Simulation summary

r²SCAN gives orthorhombic Ba3SrGe2 (space group Ibam) a formation energy of -0.6 eV per atom.
r²SCAN gives La2Rh3Cu (space group R-3m) a mean Bader basin volume (La) of 19.7 Å³, a mean Bader basin volume (Rh) of 19.0 Å³ and a mean Bader basin volume (Cu) of 13.7 Å³.
r²SCAN predicts that orthorhombic CaAuCd (space group Pnma) has a states at the Fermi level per eV per atom of its element (Ca 3d) of 0.42, a states at the Fermi level per eV per atom of its element (Au 5d) of 0.041 and a states at the Fermi level per eV per atom of its element (Cd 4d) of 0.005.
r²SCAN predicts that Cs3YF7 (space group Cm) has an electron effective mass of 7.20 electron masses.